Computed values

Cu$_2$GeTe$_3$ (copper germanium telluride) in Cc, no. 9 by r2SCAN meta-GGA => average volume per atom 26.8 Å3/atom
MnFe$_2$Co$_4$Pt$_2$ in P3m1, no. 156 by MS0 => density of states within about 0.2 eV of the Fermi energy 0.684 states/eV per atom, spin polarization ratio near the Fermi energy -39.84 %, maximum atom-resolved spin moment 3.166 μ_B
Bi5SeS4 in Immm by OFR2 => average volume per atom 25.0 Å3/atom
fcc titanium by GGA-PBEsol => density of states within about 0.2 eV of the Fermi energy 1.654 states/eV per atom, average v$_F$ 3.547 10⁵ m/s, Voigt–Reuss–Hill shear modulus 36.84 GPa, E$_{VRH}$ 99.82 GPa, elastic modulus C$_{11}$ 139.7 GPa, elastic modulus C$_{12}$ 101.9 GPa [experiment: Ti (P63/mmc): shear modulus = 43.8 GPa (293 K), Young's modulus = 105 GPa (293 K)]